Simulation summary

HISS predicts that the (100) face of W₄Mn (space group I4/m) (thickness t = 3.4 Å) (remark: doubtful) has a workfunction of 3.86 eV. HSE12 predicts that the (010) surface of Pt2GeBi (space group Pbcm) (10.9 Å film) has a workfunction of 4.44 eV. HSE06 gives the (001) face of Nb₄SbSe₈ (space group F4̄3m) (thickness t = 15.8 Å) a workfunction of 4.91 eV. HSE12s gives the (001) surface of Fe4Pt2Pd3 (space group C2/m) (15.3 Å film) a workfunction of 4.10 eV. rev-vdW-DF2 predicts that a two-dimensional (2D) nanosheet of TiVSnS₆ (space group R3) (1-layer) (remark: doubtful) has a workfunction of 5.97 eV. GGA-PBEsol gives the (001) surface of Ta5Ru6Ni (space group Immm) (12.8 Å film) a workfunction of 4.79 eV. GGA-PBEsol gives the (110) face of WIr₃Co₂ (space group C2/m) (thickness t = 10.1 Å) a workfunction of 4.84 eV. HISS+SOC predicts that the (100) face of BaZn₂AlGe (space group I4mm) (thickness t = 13.3 Å) has a workfunction of 3.28 eV. r²SCAN predicts that the (100) face of Ni₄Cu₃Zn (space group I4/mmm) (thickness t = 4.0 Å) (remark: doubtful: the cells may be in different spin or electronic states, so their differences needn't come from the stated change) has a workfunction of 4.74 eV. HSE06 gives the (112̄0) face of Ti₄AlGeN₂ (space group P6̄m2) (thickness t = 7.4 Å) a workfunction of 3.38 eV. GGA-PBEsol gives the (110) face of Ca₂Ag (space group Pnma) (thickness t = 3.5 Å) a workfunction of 2.76 eV. r²SCAN gives a two-dimensional (2D) nanosheet of Ta₇Se₁₂ (space group C2/m) (1-layer) a workfunction of 5.49 eV. r2SCAN+SOC predicts that a two-dimensional (2D) nanosheet of TaMo₃S₄Se₄ (space group Pm) (1-layer) (remark: doubtful) has a workfunction of 5.56 eV. HSE06 gives the (101) face of ordered Ta₁.₅Nb₀.₅Mn (space group P4/mmm) (thickness t = 11.7 Å) a workfunction of 3.98 eV. HSE06 gives the (110) face of Pt₅Zn (space group P4/mmm) (thickness t = 9.7 Å) a workfunction of 5.48 eV. HSE06 predicts that the (110) face of TiNb (space group I4/mmm) (thickness t = 11.4 Å) has a workfunction of 3.38 eV. r²SCAN predicts that the (110) surface of YPdAuIn (space group F-43m) (7.2 Å film) has a workfunction of 3.79 eV. GGA-PBEsol gives the (100) face of ScRhCu₂ (space group I4/mmm) (thickness t = 5.5 Å) a workfunction of 4.21 eV. LDA gives a (110) slab of PdNi₄ (slab thickness ca. 8 Å, Miller indices {210} referred to the underlying cubic lattice) a workfunction of 4.44 eV. GGA-PBEsol predicts that the (101) face of IrIn₂ (space group I4/mcm) (thickness t = 12.8 Å) has a workfunction of 4.46 eV. PBEsol+D3(BJ) gives the (100) face of AuSnBi₂ (space group Pmmn) (thickness t = 5.9 Å) a workfunction of 4.28 eV. HSE06 predicts that a (101) slab of NiAu₂Zn₃ (≈9-Å-thick layer with the outermost Au substituted by Ag, indices in the ordered crystal's lattice basis) has a workfunction of 4.03 eV. r²SCAN predicts that the (110) face of Mg₃Sc₄Al (space group P4/mmm) (thickness t = 9.9 Å) has a workfunction of 3.93 eV. r²SCAN predicts that a (110) film of Sc2RuIr (about 9 Å thick, with Co for the outermost Ir) (remark: doubtful) has a workfunction of 3.84 eV.